DFT results

crystal	space group	method	result
Gd₃BiO₄Br₄	#38	r²SCAN+rVV10	in-plane electron effective mass 7.0 m_0; density of states effective mass for electrons 7.9 m_0; effective density of states at the conduction band edge at 300 K 5.6e+20 cm⁻³; energy difference from the first conduction band to the next with the same spin 0.01 eV; hole eff. mass 2.9 m_0; effective mass of holes within the layers 2.1 m_0
ScSeBr	#59	r²SCAN+rVV10	in-plane electron effective mass 1.2 m_0; density of states effective mass for electrons 2.9 m_0; effective density of states at the conduction band edge at 300 K 1.2e+20 cm⁻³; energy separation to the next conduction band 0.00 eV; hole eff. mass 0.59 m_0; effective mass of holes within the layers 0.40 m_0